First-principles data

When magnesium mercury oxide (MgHg3O4) (P-1) is calculated with r2SCAN+rVV10, the enthalpy of formation is -1.1 eV/atom.

We ran r²SCAN on a (111)-oriented surface of niobium manganese aluminum carbide (NbMn6AlC2) (Fm-3m) and found that its surface energy σ is 2.1 J/m2.

When Co2La2GeSi (P4mm) is calculated with r²SCAN, the cell volume per atom is 20 A^3/atom.

When Ca2Si (dicalcium silicide) (P4/nmm) is calculated with r²SCAN, the net magnetization is 0.0 Bohr magnetons per atom.

We ran HSE06 on samarium indium aluminum oxide (SmIn5Al6O18) (Pmc2_1) (remark: 4f moments left out) and found that its net magnetization is 0.0 Bohr magnetons per atom.

When GeAs2 (germanium diarsenide) (P-42_1m) (NM calculation) is calculated with r2SCAN+rVV10, the mass density is 5.12 g/cm^3 and the cohesive energy (E_coh) is 3.43 eV/atom.

We ran r²SCAN on a (01-12)-oriented surface of lithium iron selenide (LiFeSe2) (P3m1) (remark: perhaps lowered by a distortion) and found that its surface energy σ is 0.3 J/m2.

When the (101) surface of Pd2TiO6 (P2/m) is calculated with r²SCAN, the surface energy σ is 1.2 J/m2.